Calculated properties

Q: What does r²SCAN ΔSCF on r²SCAN+rVV10 geometries give for a C atom (in C4H13N2OTi; bonded to 3 H and N; C-N 1.47 Å; one of 2 alike) of the adsorbed product of the step O-Ti(NMe2)3* + H2O → O-Ti(NMe2)2(OH)* + HNMe2 (earlier: Ti(NMe2)4 binds at O-H and loses NMe2 as HNMe2) on a-Ta2O5 functionalized with OH at 4.7 groups/nm² (coverage 0.79 per nm²) (remark: its lab check passed, but had no case like this; one small patch, and a learned potential made the glass; the surface is metastable, as it has a lower form; the product may have lower forms)?
A: The core-level C 1s binding energy (from the vacuum level of the adsorbate-free surface, calibrated to one measured line) is 289.58 eV.

Task: estimate the HSE result for a Se–As defect pair (SeSi–AsSi) in diamond cubic Si (Fd-3m) (charge 0, spin 1/2, about C3v symmetry, nucleus: Si with 4 Si at 2.36 Å, 5.81 Å from the atom with the most spin, mean of 6 alike) (remark: probably depends on the cell's size; the isotropic part lacks core polarization).
Answer: isotropic ²⁹Si hyperfine coupling a -20.4 MHz and axial ²⁹Si hyperfine coupling b (A∥ = a + 2b) -0.49 MHz

Q: What does r²SCAN give for an In atom (bonded to 5 O; 2.66 Å from the defect) at interstitial H (charge -1; as a hydroxyl; nearest metals In at 2.6 Å, In at 2.7 Å, In at 2.8 Å, In at 2.8 Å and In at 2.9 Å) in In2O3 in the amorphous phase (remark: such values missed their lab check, which had only other elements; a learned potential made the glass; metals trap two of the electrons, and in HSE06 such forms are almost never as stable as charge +1; includes a lasting rearrangement of the glass; the sign means little, as η is near 1)?
A: The quadrupole coupling C_Q of ¹¹⁵In is 333 MHz and the field-gradient asymmetry η is 0.95.

Task: estimate the r²SCAN+rVV10 result for a supported 6-atom Mn cluster on adsorbate-free C54-TiSi2(001) (lowest form found, unreacted with the surface) (remark: this method missed its lab check; rests on an intact structure that is metastable against reacting with the surface; the thin slab distorts; the surface is metastable, as it has a lower form).
Answer: binding energy per atom against isolated adatoms (positive if bound) 0.55 eV, energy to detach one atom as an isolated adatom 0.71 eV, binding energy per atom against free atoms (positive if bound) 3.05 eV, energy to split into adsorbed clusters of 4 and 2 atoms 0.64 eV and energy to split into adsorbed clusters of 3 and 3 atoms 0.32 eV

Q: What does PBE0-D3(BJ) on r²SCAN+rVV10 geometries give for the reaction Si-O + NH3 → Si-NH2 + H-O of one molecule with one Si-O bond in ZrSiO4 glass (at one 1.64 Å bond picked as typical, with the attacked Si bonded to 4 O, and the leaving O to 1 Si and 2 Zr at angles of 113° and 132° to the bond) (remark: barely checked against measurements; a learned potential made the glass; other bonds change too; probably about 0.2 eV too low, to judge by coupled cluster on molecules; the search is unsure in glasses with a metal)?
A: The transition-state energy (relative to the free gas and the empty glass) is 1.90 eV.

Task: estimate the rev-vdW-DF2 result for an adsorbed 4-atom W cluster on hydroxylated monoclinic-phase HfO2(-111) carrying 2.3 terminal and 2.3 bridging OH per nm² (lowest form found, unreacted with the surface) (remark: the same calculation in r2SCAN+rVV10 missed its lab check; rests on an intact structure that is metastable against reacting with the surface).
Answer: binding energy per atom against isolated adatoms (positive if bound) 2.74 eV, energy to detach one atom as an isolated adatom 4.15 eV, energy per atom relative to the bulk metal 3.30 eV, binding energy per atom against free atoms (positive if bound) 5.43 eV and energy to split into adsorbed clusters of 2 and 2 atoms 5.05 eV

Task: estimate the RPBE//rev-vdW-DF2 result for H* on Al-terminated Al3Ta(110) with I preadsorbed at a coverage of 6.5 nm⁻² (1.4 nm² cell) (remark: the same calculation in rev-vdW-DF2 missed its lab check on clean surfaces; the surface itself rearranges; the layer rearranges into a lower form than its reference).
Answer: formation energy (against H2(g)) 0.02 eV and change in adsorption energy from the clean surface (positive if weaker) -0.13 eV

Task: estimate the PBEsol + Landauer transport result for Cu at the Σ3 (112)[1-10] symmetric tilt grain boundary in fcc Rh (substituting for Rh, 5.65 solute atoms per nm²) (remark: the same calculation in r2SCAN missed its lab check on pure metals' clean boundaries; may not be converged).
Answer: specific resistance added to the clean boundary's 0.079 fΩ m², specific resistance 0.465 fΩ m², mean electron reflection probability 51.6 % and Landauer conductance per area 1.112 ×10¹⁵ S/m²

Task: estimate the harmonic transition-state theory on optB88-vdW//rev-vdW-DF2 result for hydrogen transfer to the surface (Ta(CH3)3Cl2* → Ta(CH2)(CH3)2Cl2* + H*) on Si-terminated TaSi2(10-12) with an initial Si adatom density of 11.8 nm⁻² (1.53 nm² cell) (remark: the same calculation in rev-vdW-DF2 missed its lab check on clean surfaces' barriers; the surface itself rearranges; only an estimate, as no saddle converged; may be too fast, as any rise to the separated fragments isn't counted).
Answer: log10 of the forward rate constant in s⁻¹ (200 °C) -3.3, log10 of the forward rate constant in s⁻¹ (300 °C) -0.7, log10 of the forward rate constant in s⁻¹ (400 °C) 1.1 and log10 of the reaction probability per collision from the gas (300 °C) -11.3

Q: What does rev-vdW-DF2 give for IrCl3 on the Si-terminated IrSi(011) surface (axes b < a < c) with a precoverage of 7.6 Cl per nm² (1.57 nm² cell) (remark: this method missed its lab check on clean surfaces; the layer rearranges into a higher form than its reference, and a lower one may exist; an adsorbed state may be short-lived; a bond is so stretched that an adsorbate may be little more than its pieces; it may split as it lands)?
A: The change in adsorption energy from the clean surface (positive if weaker) is 2.07 eV.

Task: estimate the optB86b-vdW on r²SCAN geometries result for vacancy-mediated Os diffusion in NNb (P-6m2) (on Nb's site, paired with a vacancy of Nb) (remark: the same calculation in r2SCAN missed its lab check).
Answer: activation energy of diffusion at a fixed vacancy concentration 2.25 eV

Q: What does r²SCAN ΔSCF on r²SCAN+rVV10 geometries give for an F atom (bonded to Si; one of 2 alike) of intact adsorbed SiF2 on Ru(0001) with a quarter monolayer of atomic oxygen adsorbed at hcp hollows in a (2×2) arrangement (coverage 0.99 per nm²) (remark: not checked against measurements; a bond of the surface opens)?
A: The core-level F 1s binding-energy shift (relative to F bonded to Si in gaseous SiF2, after adding the adsorbate-free surface's work function) is -2.86 eV, the initial-state part of the F 1s shift (relative to F bonded to Si in gaseous SiF2, after adding the adsorbate-free surface's work function) is -0.57 eV and the final-state (screening) part of the F 1s shift (relative to F bonded to Si in gaseous SiF2, after adding the adsorbate-free surface's work function) is -2.29 eV.

Task: estimate the HISS result for an As vacancy with added 2 H near the interface of Al2O3 on As-terminated In0.5Ga0.5As(001) (1.1 Å into the In0.5Ga0.5As from interface 1, the upper As-terminated (001) face of In0.5Ga0.5As against Al2O3) (remark: one site in one model; a metastable level in HSE06; the passivant doesn't stay bonded at the defect; its depth differs with its charge; the same calculation in HSE06 missed its lab check).
Answer: transition level above valence band of In0.5Ga0.5As (+5/+4) 0.29 eV and transition level above valence band of In0.5Ga0.5As (+3/+2) 0.54 eV

Q: What does HSE06 on r²SCAN geometries give for a Ga atom (bonded to 4 O at 1.80 to 1.90 Å) (the lower in coupling of 2 such) in amorphous In-Ga mixed oxide with a molar In-to-Ga ratio of 2:1 (defect-free, quenched sample 4) (remark: such values missed their lab check; a learned potential made the glass)?
A: The quadrupole coupling C_Q of ⁷¹Ga is -19.2 MHz.

Q: What does ωB97M-V//ωB97X-D3(BJ) give for gaseous Ta(CH2SiMe3)Cl4 (name: tetrachloro(trimethylsilylmethyl)tantalum)?
A: The C 2p share of the orbital emptied by vertical ionization is 61 %, the Cl 3p share of the orbital emptied by vertical ionization is 12 %, the Ta 5d share of the orbital emptied by vertical ionization is 10 %, the Si 3p share of the orbital emptied by vertical ionization is 8 %, the H 1s share of the orbital emptied by vertical ionization is 4 % and the root-mean-square radius of the orbital emptied by vertical ionization is 2.2 Å.

Q: What does optB86b-vdW on r²SCAN geometries give for vacancy-mediated Cu diffusion in Al3Ni2 (P-3m1) (on Al's site, paired with a vacancy of Al) (remark: not checked against measurements; activation energies built on it missed their lab check)?
A: The migration barrier (within the (001) plane) is 1.19 eV, the upper bound on the migration barrier (in all three dimensions) is 1.29 eV and the top of the highest hop in which the guest moves (above the lowest guest-vacancy pair) is 1.19 eV.